formula, space group, case, method, remark, result, expt.
Ni4Ag3In3, P2/m, +0.75% biaxial strain parallel to (100), GGA-PBE, -, lattice constant a 5.276 Å; lattice constant b 4.430 Å; lattice constant c 7.496 Å; density 8.557 g/cm³; mean distance to the nearest neighbour 2.608 Å; shortest distance from Ni to its first shell of neighbours 2.584 Å, -
Cs2NaFeF6, Fm-3m, -, GGA-PBEsol, -, lattice constant a 8.700 Å; density 4.626 g/cm³; mean distance to the nearest neighbour 2.233 Å, "a = 8.739 Å (cubic elpasolite, high-pressure form)"
Sn3Se4Te2, P-3m1, -, PBE+D3(BJ), -, lattice constant a 3.903 Å; lattice constant c 18.39 Å; density 6.345 g/cm³; mean distance to the nearest neighbour 2.809 Å; shortest distance from Sn to its first shell of neighbours 2.745 Å; longest distance from Sn to its first shell of neighbours 2.928 Å, -
Sn3C2Ge, P3m1, at 2 GPa, GGA-PBEsol, -, lattice constant a 3.686 Å; lattice constant c 9.680 Å; density 6.600 g/cm³; mean distance to the nearest neighbour 2.248 Å; mean distance from the Sn site to its first shell of neighbours 2.216 Å, -
CrTiNbN3, P3m1, -, GGA-PBE, doubtful, lattice constant a 3.001 Å; lattice constant c 14.72 Å; density 6.793 g/cm³; mean distance to the nearest neighbour 2.102 Å, -
Li2ScFeF7, Imma, -, PBE+U, -, lattice constant a 7.613 Å; lattice constant b 10.68 Å; lattice constant c 7.125 Å, -
FeCoNi, Amm2, +1.5% biaxial strain parallel to (001), GGA-PBEsol, -, lattice constant a 4.104 Å; lattice constant b 2.487 Å; lattice constant c 12.71 Å; density 8.877 g/cm³; mean distance to the nearest neighbour 2.448 Å; shortest distance from Ni to its first shell of neighbours 2.440 Å, -
W, Im-3m, -, GGA-PBE, -, lattice constant a 3.182 Å; density 18.96 g/cm³; mean distance to the nearest neighbour 2.755 Å; shortest distance from W to its first shell of neighbours 2.755 Å; longest distance from W to its first shell of neighbours 2.755 Å, "a = 3.165 Å (bcc, 298 K), density 19.26 g/cm³ (polycrystal, rolled sheet, recrystallised)"
MoReSe4, P-6m2, -, PBE+D3(BJ), -, lattice constant a 3.254 Å; lattice constant c 12.63 Å; density 8.573 g/cm³; mean distance to the nearest neighbour 2.525 Å; shortest distance from Se to its first shell of neighbours 2.524 Å; longest distance from Se to its first shell of neighbours 2.526 Å, -
ordered CdS0.6Se0.4, R3m, -, r²SCAN, -, lattice constant a 4.226 Å; lattice constant c 51.84 Å; density 5.071 g/cm³; mean distance to the nearest neighbour 2.566 Å; shortest distance from Cd to its first shell of neighbours 2.542 Å; longest distance from Cd to its first shell of neighbours 2.654 Å, -
Ti2C, Fd-3m, -, GGA-PBEsol, -, lattice constant a 8.548 Å; density 4.583 g/cm³; mean distance to the nearest neighbour 2.088 Å; shortest distance from C to its first shell of neighbours 2.088 Å; longest distance from C to its first shell of neighbours 2.088 Å, "a = 8.6 Å (ordered carbon vacancies, 33 at.% C)"
TaNbMoSi6, P2, -, GGA-PBEsol, -, lattice constant a 4.699 Å; lattice constant b 6.533 Å; lattice constant c 4.733 Å; density 7.086 g/cm³; mean distance to the nearest neighbour 2.550 Å, -